crystal  system  method  remark  result
CH3OH* → CH3* + OH* elementary step on ruthenium (10-15) with 0.6 p-cymene molecules per square nanometre  1.69 nm² cell, cymene: p-cymene  RPBE//rev-vdW-DF2  the search may have missed a lower arrangement of the layer  activation barrier relative to the adsorbed reactant 1.54 eV; reverse barrier height, Eb,rev, from products at infinite separation on the surface 2.73 eV; transition-state energy relative to the gas-phase reactant 1.24 eV
reaction Rh(Me-amd)(CO)2* → Rh(Me-amd)(CO)* + CO* on Rh(111) precovered with 10.2 H per nm²  1.57 nm² cell, Me-amd: N,N'-dimethylacetamidinate  RPBE//rev-vdW-DF2  a ligand is bound by another atom than usual  activation barrier relative to the adsorbed reactant 0.13 eV